DFT-r2SCAN run on Ti-doped InGaZnO4 (R3m, 11.1% of In sites substituted, 1.4×10²¹ cm⁻³), crystal with Ga and Zn in separate layers, periodic array of neutral dopants, at the undoped r2SCAN lattice, no spin-orbit coupling (remark: not checked against measurements; its carriers are neither clearly free nor bound) finished: mean energy of the third-lowest majority-spin Ti d level in the conduction band (above the valence band edge) = 3.39 eV, bottom of the third-lowest majority-spin Ti d level in the conduction band (above the valence band edge) = 3.35 eV, top of the third-lowest majority-spin Ti d level in the conduction band (above the valence band edge) = 3.41 eV, filling of the third-lowest majority-spin Ti d level in the conduction band = 0.0 %, share on Ti of the third-lowest majority-spin Ti d level in the conduction band = 84 %
DFT-r2SCAN run on InGaZnO4 (R3m) with Ti on 11.1% of the Zn sites (1.4×10²¹ cm⁻³), crystal with Ga and Zn in separate layers, periodic array of neutral dopants, at the undoped r2SCAN lattice, no spin-orbit coupling (remark: not checked against measurements; dopant states pin the Fermi level, so the carrier count is an estimate) finished: mean energy of the third-lowest majority-spin Ti d level in the conduction band (above the valence band edge) = 5.02 eV, bottom of the third-lowest majority-spin Ti d level in the conduction band (above the valence band edge) = 4.91 eV, top of the third-lowest majority-spin Ti d level in the conduction band (above the valence band edge) = 5.13 eV, filling of the third-lowest majority-spin Ti d level in the conduction band = 0.0 %, share on Ti of the third-lowest majority-spin Ti d level in the conduction band = 63 %